HSE06 gives LaTlInYSe4 [P2/m] (remark: doubtful: it includes the strain energy of another functional's geometry) an energy of formation of -1.55 eV/atom. rVV10 gives C2H6Br5SeTa [Cmc2_1] (at 2 GPa) a volume of 17.7 Å³/atom. PET-OMat-S (machine-learned potential) predicts that CrCu5As [P4/mmm] (remark: not the ground state; doubtful: it relaxed to a cell whose proportions differ from the given one's by over 8%) has a lowest optical phonon at the zone centre (negative if imaginary) of 97.91 cm⁻¹. PBEsol gives Mg3Hg4Se7 [R3m] (R3m order with 29% unlike pairs) a calculated band gap of 0.00 eV. PBEsol gives Si4CSn3 [Cm] (at 1 GPa) a volume of 21.1 Å³/atom. PBEsol predicts that Pb5SSe4 [C2/m] (-1% biaxial strain in the (001) plane) has an energy relative to the unstrained cell of 1.871 meV/atom and a mean in-plane stress, positive in tension of -1.025 GPa. optB86b-vdW predicts that CaYSeS [R3m] has a density of states within about 0.2 eV of the Fermi level of 0.354 states/eV per atom and a mean Fermi velocity of 6.155 10⁵ m/s. r2SCAN+D3(BJ) gives Nb5Te2 [I4/mmm] (+1% biaxial strain in the (001) plane) (remark: doubtful) an energy relative to the unstrained cell of 2.641 meV/atom. PBEsol gives Mn2Fe2Pd3 [Imm2] (remark: doubtful) a density of states within about 0.2 eV of the Fermi level of 0.950 states/eV per atom, a spin polarisation near the Fermi level of 7.93 % and a largest spin moment on one atom of 2.516 μB. LDA gives AlB2-type PuB2 (+2% uniaxial strain along [0001]) (remark: not the ground state) a calculated band gap of 0.00 eV. r2SCAN predicts that Zr2Al3 [Fdd2] (-3% biaxial strain in the (001) plane, other dimensions held) has a reflectance at 589 nm of 50.70 %, a refractive index at 589 nm of 3.482, an extinction coefficient at 589 nm of 2.857, a refractive index at 193 nm of 1.842 and an extinction coefficient at 193 nm of 2.677. r2SCANh gives Ag15P4S16Cl3 [I-43d] (-1.5% biaxial strain in the (110) plane) (remark: doubtful: the k-points may have missed a band edge, or a crossing of bands) a calculated band gap of 2.51 eV. TM predicts that C3H9ClSn [P2_1/m] (remark: doubtful) has a hole mass (harmonic mean over directions) of 3.615 m_e. r2SCAN+D3(BJ) gives TaW3Se8 [P-6m2] (-2% uniaxial strain along [11-20]) a density of states within about 0.4 eV of the Fermi level of 0.205 states/eV per atom, an energy relative to the unstrained cell of 5.045 meV/atom and a uniaxial stress, positive in tension of -3.869 GPa. r2SCAN gives MgAl2HfO6 [R3] a shear modulus (Hill average) of 112.5 GPa, a Young's modulus (Hill average) of 284.1 GPa, an elastic constant C11 of 399.4 GPa, an elastic constant C12 of 170.8 GPa and an elastic constant C13 of 98.77 GPa. r2SCAN+D3(BJ) predicts that Au2AlBSe4 [I-4] (on the lattice of Ag2AlBSe4) has a mean electron mass of 0.09 m_e. r2SCAN+SOC predicts that ZnAlSbSe [R3m] has a mean electron mass of 0.13 m_e. HSE06 gives TaNbV2C3 [R3m] a density of states within about 0.2 eV of the Fermi level of 0.327 states/eV per atom. PBEsol gives SnZn4Se2Te3 [R3m] (remark: doubtful) a density of states within about 0.2 eV of the Fermi level of 0.157 states/eV per atom. SevenNet-l3i5 (machine-learned potential) gives TiCu2Al [Pm-3m] a bulk modulus of 119 GPa. PBEsol predicts that Ta4CoW5 [P4/mmm] (remark: without LO-TO splitting) has a top optical phonon of 223 cm-1. PBEsol predicts that GeSi6C [Amm2] (-0.75% uniaxial strain along [001]) has a density of states within about 0.2 eV of the Fermi level of 0.132 states/eV per atom, an energy relative to the unstrained cell of 0.344 meV/atom and a uniaxial stress, positive in tension of -0.730 GPa. MACE-MPA-0 (machine-learned potential) predicts that SrPbSSe [R3m] has a lowest optical phonon at the zone centre (negative if imaginary) of 45.91 cm⁻¹. r2SCAN gives Sc3In2Ga2N7 [R3m] a calculated smallest direct gap of 2.416 eV.